BaSrNiH4 (space group Cmcm) by HSE06 => ΔE_mix vs. I4/mmm Sr2NiH4 and I4/mmm Ba2NiH4 7.739 meV per atom